Calculated properties

We ran DFT (r2SCAN) on YMg7 (space group P-6m2) and found that its calculated density is 2.21 g/cm³, its decomposition energy ΔEd (compound minus competing phases) is 53 meV atom⁻¹, its atomisation energy per atom is 2.01 eV per atom and its Fermi-level density of states is 0.56 per eV per atom.

We ran DFT (r2SCAN) on Sc2Os3Al (space group P63/mmc) and found that its α²F-weighted log-average phonon energy from r2SCAN is 10.6 meV, its clean-limit London penetration depth (r2SCAN) is 80 nm, its intrinsic coherence length ξ0 is 25 nm, its r2SCAN superconducting gap anisotropy on the Fermi surface is 50 % and its λep⟨(ħω)²⟩ with the r²SCAN functional is 183 meV².

When Lu2Th3Sn3B (space group P63/mcm) (spin-orbit: if heavy) is calculated with Ziman's formula (on r2SCAN's electron-phonon coupling, with PBEsol's spin-orbit correction), the phonon-limited TCR at 300 K (r2SCAN, including any SOC correction) is 0.364 % per K.

We ran DFT (r2SCAN) on LiBa3Ta2O5(BO3)2F (space group Amm2) and found that its net magnetization is 0.0 Bohr magnetons per atom.

When ordered Sn0.125Ge0.5Si0.375 (space group I-42m) is calculated with hybrid DFT (HSE06), the E_form is 0.0 eV per atom.

We ran DFT (LDA) on ZrTiS3 (space group R-3) and found that its calculated density is 4.22 g/cm³, its decomposition energy ΔEd (compound minus competing phases) is 70 meV atom⁻¹ and its Fermi-level density of states is 0.49 per eV per atom.

When V2Si3O9 (space group P321) is calculated with r2SCAN+U, the shear modulus G is 55 GPa and the Young's modulus is 144 GPa.

We ran r2SCAN+U on Mg15NiO16 (space group P4/mmm) (remark: without scattering by spins) and found that its BTE-calculated LTC along the a axis at 300 K using r2SCAN+U is 36.39 W/(m K), its b-axis κL at 300 K from the phonon BTE with r2SCAN+U is 36.39 W/(m K), its r²SCAN+U Boltzmann transport lattice thermal conductivity κ_lat along [001] at 300 K is 39.81 W/(m K), its phonon thermal conductivity κph in the direction where it is highest, from the Boltzmann equation with r2SCAN+U at 300 K is 39.81 W/(m K) and its average κL at 300 K without isotope scattering (r2SCAN+U, phonon BTE) is 39.74 W/(m K).

We ran an optimally tuned hybrid (PBE-based) on Ba4YBi2TaO12 (space group P2/m) and found that its tuned fraction of short-range exact exchange is 24.5 % and its WF spread Ω for the orbital used to tune the hybrid is 1.41 Å².

When a (311)-oriented surface of ZrB12 (space group Fm-3m) is calculated with DFT (r2SCAN) (remark: perhaps lowered by a distortion), the E_surf is 2.8 J/m².

We ran DFT (r2SCAN) on NaMgPd3Hg4 (space group P6/mmm) and found that its ω_max(Γ) without LO-TO splitting is 228 cm^-1, its min. optical phonon freq. is 39 cm^-1 and its in-phase vibration frequency of Na and its periodic replicas is 85 cm^-1.

When a (10-14)-oriented surface of ordered Sc0.5Al0.5N (space group R-3m) is calculated with r2SCAN+rVV10, the E_surf is 1.5 J/m².

When Li2Ca6Sc4O11 (space group R-3m) is calculated with DFT (PBEsol), the incompressibility is 102 GPa.

We ran DFT (r2SCAN) on GdTiO3 (space group Pnma) and found that its incompressibility is 193 GPa.

When the (12-32) surface of Cs6MgTl6Sn6 (space group R-3) is calculated with DFT (r2SCAN) (remark: may be polar), the E_surf is 0.2 J/m².

We ran hybrid DFT (HSE06) on BeSiP2 (space group Pna21) and found that its calculated band gap is 1.9 eV.

We ran perturbation theory (r2SCAN) on OsW2Te4 (space group P-1) (temperature: 600, bands: hse06, carriers: holes, doping: 19) and found that its ion-clamped dielectric constant passed to AMSET is 15.4.

When CuCdAuSiTe4 (space group I-4) (temperature: 600, bands: hse06, carriers: electrons, doping: 19) is calculated with phonons at Γ and the response to a field (r2SCAN+rVV10), the low-frequency dielectric constant used as input to AMSET is 15.0 and the effective POP energy is 13 meV.

When Tm2ZrO5 (space group C2/m) is calculated with r2SCAN0, the calculated density is 7.05 g/cm³ and the decomposition energy ΔEd (compound minus competing phases) is 66 meV atom⁻¹.

We ran DFT (r2SCAN) on W3Tc (space group Fm-3m) and found that its atomic volume is 16 A^3/atom.

When YWB4 (space group Pbam) (gap: HSE06, wavelength: 285, thickness: 500) is calculated with r2SCAN with independent particles and HSE06's gap, at long wavelengths, the index of refraction n(λ → ∞) at the independent-particle level is 5.32 and the IPA birefringence Δn(0) in the static limit is 0.433.

We ran derived from Berry phases for the Born charges (r2SCAN+rVV10) on Mn3Sb2S6 (space group Cmc21) and found that its average Born effective charge of Sb is 5.08 e.

We ran DFT (r2SCAN) on a (111)-oriented surface of MgGeN2 (space group I-42d) (remark: may be polar) and found that its E_surf is 2.3 J/m².

When Mg6Si4C4O7 (space group P-3m1) is calculated with DFT (r2SCAN), the shear modulus G is 149 GPa and the Young's modulus is 354 GPa.